DFT results

When Sc₂TaNbO₈ (scandium tantalum niobium oxide) (Immm) is calculated with B3LYP (remark: doubtful: it includes the strain energy of another functional's geometry), the mixing energy relative to ScTaO₄ and ScNbO₄ in the Cmmm structure is -0.379 meV/atom.